| Formula | Space group | Method | Result |
|---|---|---|---|
| Sc3PTe | P2_1/m | r2SCAN meta-GGA | plasma frequency 1.86 eV; rms Fermi velocity 2.37 ×10⁵ m/s; resistivity times mean free path 35.3 ×10⁻¹⁶ Ω m²; lowest plasma frequency 1.54 eV; highest plasma frequency 2.17 eV; resistivity times mean free path along best axis 26.1 ×10⁻¹⁶ Ω m² |
| TaSeBr | C2/m | r²SCAN+rVV10 | interband ε2 (3 eV) 2.6; interband ε2 (5 eV) 6.3 |
| CsKSnTe2Se | P-1 | r²SCAN+rVV10 | quadrupole coupling size (K) 0.574 MHz; highest NQR line (K) 0.330 MHz; field gradient Vzz (Sn) 11.9 ×10²¹ V/m²; field gradient's asymmetry (Sn) 0.81; field gradient Vzz (Se) 37.3 ×10²¹ V/m²; field gradient's asymmetry (Se) 0.08 |
| barium molybdenum oxide BaMoO4 | I4_1/amd | r2SCAN meta-GGA | distance to the next valence band 0.00 eV |